With r²SCAN+rVV10, we obtain for α-Bi₅O₇I a nearest neighbours (Bi–O) of 2.12 Å and a nearest neighbours (O–I) of 3.50 Å. With r²SCAN, we obtain for RhRe₄Ti₅ (P4/mmm) a nearest neighbours (Ti–Re) of 2.65 Å and a nearest neighbours (Ti–Rh) of 2.71 Å. Calculations on AlNi₅P₂ (Immm) with r²SCAN yield a nearest neighbours (Ni–P) of 2.18 Å and a nearest neighbours (Ni–Al) of 2.52 Å. With r²SCAN+rVV10, we obtain for diboron hexahydride (P2₁/c) a nearest neighbours (B–H) of 1.19 Å.